First-principles data

Task: estimate the r2SCAN+rVV10 result for MgSn3O4 (magnesium tin oxide) in #38.
Answer: crystal density 5.401 g cm⁻³, mean nearest-neighbor separation 2.090 Å, lattice parameter a 3.832 Å, b 7.484 Å, unit-cell parameter c 9.530 Å and avg. NN distance at the Mg site (4 neighbors) 1.998 Å

Task: estimate the r2SCAN result for AlGaN2 (aluminum gallium nitride) in #115 (periodic 3/3 multilayer).
Answer: crystal density 4.744 g cm⁻³, mean nearest-neighbor separation 1.915 Å, lattice parameter a 3.140 Å, unit-cell parameter c 13.29 Å, average distance between Al and its 4 nearest neighbours 1.897 Å and average distance between Ga and its 4 nearest neighbours 1.945 Å

Q: What does r2SCAN+rVV10 give for Zr3Se2 (zirconium selenide) in #139?
A: The crystal density is 6.613 g cm⁻³, the mean nearest-neighbor separation is 2.755 Å, the lattice parameter a is 3.625 Å, the unit-cell parameter c is 16.50 Å and the average Zr-site bond length (first coordination sphere) is 3.011 Å.

Q: What does r2SCAN give for intermetallic Ir4PdAuZn6 in #139?
A: The crystal density is 14.60 g cm⁻³, the mean nearest-neighbor separation is 2.599 Å, the lattice parameter a is 4.309 Å, the unit-cell parameter c is 17.95 Å, the average distance between Au and its 14 nearest neighbours is 2.829 Å and the average distance between Pd and its 14 nearest neighbours is 2.830 Å.

Q: What does r2SCAN give for Mg4AsPN6 in #8?
A: The crystal density is 3.493 g cm⁻³, the mean nearest-neighbor separation is 1.817 Å, the lattice parameter a is 5.698 Å, the b is 9.825 Å, the unit-cell parameter c is 4.877 Å and the lattice angle β of the conventional cell is 90.18 degrees.

Task: estimate the r2SCAN result for Cd2Mn5Te7 in R3m (remark: not the ground state).
Answer: crystal density 4.985 g cm⁻³, mean nearest-neighbor separation 2.765 Å, lattice parameter a 4.550 Å, unit-cell parameter c 77.63 Å and avg. NN distance at the Mn site (4 neighbors) 2.765 Å

Q: What does HSE06 give for NaAgSe (sodium silver selenide) in #194?
A: The crystal density is 5.100 g cm⁻³, the mean nearest-neighbor separation is 2.816 Å, the lattice parameter a is 4.503 Å, the unit-cell parameter c is 7.780 Å and the avg. NN distance at the Na site (12 neighbors) is 3.247 Å.

Q: What does PBEsol give for intermetallic Ca2MgRu2 in #71?
A: The crystal density is 4.775 g cm⁻³, the mean nearest-neighbor separation is 2.706 Å, the lattice parameter a is 4.664 Å, the b is 4.945 Å, the unit-cell parameter c is 9.245 Å and the avg. NN distance at the Ru site (3 neighbors) is 2.535 Å.